DFT results

MgZn$_6$O$_7$ (space group Cm, no. 8) was studied in GGA-PBE, where its formation energy equals -1.61 eV atom⁻¹.
Within MACE-MPA-0 (machine-learned potential), MgCdGeSiO6 (space group R3) is found to have a formation energy of -2.19 eV atom⁻¹.
Within MACE-MPA-0 (machine-learned potential), NbMo (space group R$\bar{3}$m, no. 166) is found to have a formation energy of 0.24 eV atom⁻¹.
Within GGA-PBE, Mg$_2$BiCl (space group R3m, no. 160) is found to have a formation energy of -0.57 eV atom⁻¹.
Within DFT-LDA, AgCuPtSn (space group F$\bar{4}$3m, no. 216) is found to have a formation energy of -0.13 eV atom⁻¹.
Within GGA-PBE, ScBiFe2O6 (space group R3) (remark: doubtful: it includes the strain energy of another functional's geometry) is found to have a formation energy of -1.76 eV atom⁻¹.
Cs3RbLi2In2Br12 (space group R3m) was studied in PET-MAD-S 1.6 (machine-learned potential), where its formation energy equals -1.74 eV atom⁻¹.
Sr$_2$ZrSnO$_6$ (space group P4/mmm, no. 123) was studied in WC (remark: doubtful: it includes the strain energy of another functional's geometry), where its formation energy equals -2.78 eV atom⁻¹.
Within GGA-PBE, Mg$_2$Cu$_3$Zn (space group R$\bar{3}$m, no. 166) is found to have a formation energy of -0.18 eV atom⁻¹.
Within GGA-PBE, In$_3$BN$_4$ (space group P3m1, no. 156) is found to have a formation energy of 0.25 eV atom⁻¹.
Within AM05, FePtP (space group P$\bar{6}$2m, no. 189) (remark: doubtful: it includes the strain energy of another functional's geometry) is found to have a formation energy of -0.20 eV atom⁻¹.
Within SCAN, BaSrZrTiO6 (space group Pmmm) (remark: doubtful: it includes the strain energy of another functional's geometry) is found to have a formation energy of -3.58 eV atom⁻¹.
Within DFT-LDA, LuGe$_2$TaO$_6$ (space group P4/mmm, no. 123) (remark: doubtful: it includes the strain energy of another functional's geometry) is found to have a formation energy of -2.20 eV atom⁻¹.
Cd$_8$Se$_3$Te$_5$ (space group Pm, no. 6) (ordered Pm structure with 33% unlike-atom pairs) was studied in DFT-LDA, where its formation energy equals -0.41 eV atom⁻¹.
ZrO$_2$ (space group P3$_1$21, no. 152) was studied in GGA-PBE, where its formation energy equals -3.15 eV atom⁻¹. When ZrO2 (phase not stated) is measured, the formation enthalpy is -1096.7 kJ/mol.
Within GGA-PBEsol, HgB$_2$CSi (space group Pmn2$_1$, no. 31) is found to have a formation energy of 0.43 eV atom⁻¹.
Within PBE+U, Tl$_2$CrI$_6$O$_{18}$ (space group R$\bar{3}$, no. 148) is found to have a formation energy of -1.00 eV atom⁻¹.
ZrNb$_2$C$_3$ (space group P$\bar{3}$m1, no. 164) was studied in DFT-LDA (remark: doubtful: it includes the strain energy of another functional's geometry), where its formation energy equals -0.77 eV atom⁻¹.
NbTaSi (space group Ima2, no. 46) was studied in MACE-MPA-0 (machine-learned potential), where its formation energy equals -0.59 eV atom⁻¹.
ScInGa2O6 (space group R3) was studied in rSCAN (remark: doubtful: it includes the strain energy of another functional's geometry), where its formation energy equals -2.46 eV atom⁻¹.
Within WC, MnFeCo3Ni3 (space group R-3m) is found to have a formation energy of -0.02 eV atom⁻¹.
CsKSn$_2$Cl$_6$ (space group P4/mmm, no. 123) was studied in GGA-PBEsol, where its formation energy equals -1.43 eV atom⁻¹.
Within DFT-LDA, NbTi$_3$Si$_4$ (space group Pmmm, no. 47) (remark: doubtful: it includes the strain energy of another functional's geometry) is found to have a formation energy of -0.57 eV atom⁻¹.
Within MACE-MPA-0 (machine-learned potential), CrWSb$_2$ (space group P$\bar{3}$m1, no. 164) (remark: doubtful: it relaxed to a cell whose proportions differ from the given one's by over 8%) is found to have a formation energy of 0.41 eV atom⁻¹.